Ru(0001)-(1×1)-H with H in all fcc hollows, C atom (in a molecule with no bond to the surface; bonded to 3 C and Ru; one of 2 alike) of intact adsorbed Ru(EtCp)2, coverage 0.99 per nm²; RPBE ΔSCF on r²SCAN+rVV10 geometries (remark: not checked against measurements; the hole is probably overscreened in this small cell); core-level C 1s binding-energy shift (relative to C bonded to 3 C and Ru in gaseous Ru(EtCp)2, after adding the adsorbate-free surface's work function): -0.73 eV
bare (001) surface of monoclinic HfO2, C atom (bonded to 3 H and N; C-N 1.50 Å; one of 2 alike) of intact adsorbed SiMe2(NMe2)2, coverage 0.95 per nm²; r²SCAN ΔSCF on r²SCAN+rVV10 geometries (remark: not checked against measurements; the surface is metastable, as it has a lower form; a bond of the surface opens); C 1s XPS chemical shift vs. C bonded to 3 H and one N in gas-phase BDMADMS: 0.23 eV; ΔBE_initial(C 1s) vs. C bonded to 3 H and N in SiMe2(NMe2)2(g): 1.57 eV; C 1s ΔEB, final-state part (ref. C bonded to 3 H and 1 N in SiMe2(NMe2)2 gas): -1.34 eV
α-cristobalite SiO2(101) with 4.9 single silanols per nm², C atom (in C4H13MoN2O; bonded to 3 H and N; one of 4 alike) of the adsorbed product of the step O-Mo(NMe2)3* + H2O → O-Mo(NMe2)2(OH)* + HNMe2 (earlier: Mo(NMe2)4 binds at O-H and loses NMe2 as HNMe2), coverage 0.61 per nm²; PBEsol ΔSCF on r²SCAN+rVV10 geometries (remark: not checked against measurements; not fully relaxed in its magnetic state; the product may have lower forms); core-level C 1s binding-energy shift relative to C bonded to 3 H and N in gaseous Mo(NMe2)4: 0.41 eV
hydroxylated monoclinic ZrO2(-111) surface (4.5 bridging OH/nm²), C atom (bonded to 3 H and Al; C-Al 1.99 Å) of intact adsorbed AlMe2Cl, coverage 0.75 per nm²; HSE06 ΔSCF on r²SCAN+rVV10 geometries (remark: not checked against measurements; partly dissociated, with a bond stretched by over 18%; a bond of the surface opens); shift in C 1s binding energy from that of C bonded to 3 H and Al in gas-phase dimethylaluminum chloride (DMAC): -1.86 eV